monoclinic NbWRuC3 (space group Cm, #8)
functional: r2SCAN
ρ(300 K): 45 micro-ohm cm